First-principles data

KInO (C2/m) / optB86b-vdW / crystallographic density Dx: 4.19 g/cm³ / signed distance to the hull of all other phases (positive above): 17 meV atom⁻¹
RaCa2O3 (P-3m1) / r2SCAN meta-GGA / crystallographic density Dx: 5.89 g/cm³ / signed distance to the hull of all other phases (positive above): 131 meV atom⁻¹ / cohesive energy: 5.22 eV/atom
silicon dicarbodiimide (Pn-3m) / r2SCAN meta-GGA / crystallographic density Dx: 1.23 g/cm³ / signed distance to the hull of all other phases (positive above): 222 meV atom⁻¹ / cohesive energy: 5.79 eV/atom
Ti7RuS24 (P1) / r2SCAN+rVV10 / crystallographic density Dx: 3.34 g/cm³ / cohesive energy: 4.59 eV/atom
Co13Ga3 (Amm2) / r2SCAN meta-GGA / crystallographic density Dx: 8.92 g/cm³ / signed distance to the hull of all other phases (positive above): 49 meV atom⁻¹ / cohesive energy: 4.39 eV/atom / electronic DOS g(EF): 0.46 per eV per atom
YFe2Al (R-3m) / r2SCAN meta-GGA / crystallographic density Dx: 5.73 g/cm³ / signed distance to the hull of all other phases (positive above): 46 meV atom⁻¹ / cohesive energy: 4.45 eV/atom / electronic DOS g(EF): 0.61 per eV per atom
HoScRh8B8 (P-4m2) / r2SCAN meta-GGA / crystallographic density Dx: 9.07 g/cm³ / signed distance to the hull of all other phases (positive above): 38 meV atom⁻¹ / electronic DOS g(EF): 0.47 per eV per atom
perovskite TbVO3 (Pnma) / r2SCAN+rVV10 / crystallographic density Dx: 7.68 g/cm³ / signed distance to the hull of all other phases (positive above): -74 meV atom⁻¹
molybdenum disulfide (P-6m2) / rev-vdW-DF2 / crystallographic density Dx: 4.93 g/cm³ / signed distance to the hull of all other phases (positive above): -288 meV atom⁻¹; vs expt.: MoS2 (molybdenite, P63/mmc): density 5.06 g/cm³
La2SnSe (I41/amd) / r2SCAN+rVV10 / crystallographic density Dx: 6.17 g/cm³ / signed distance to the hull of all other phases (positive above): 11 meV atom⁻¹ / cohesive energy: 5.24 eV/atom / electronic DOS g(EF): 0.22 per eV per atom
Ag2HgSnTe4 (I-4) / r2SCAN+rVV10 / crystallographic density Dx: 6.51 g/cm³ / signed distance to the hull of all other phases (positive above): 16 meV atom⁻¹ / cohesive energy: 2.71 eV/atom
Mg7NiMo16O32 (C2) / r2SCAN+U / crystallographic density Dx: 5.58 g/cm³ / signed distance to the hull of all other phases (positive above): 14 meV atom⁻¹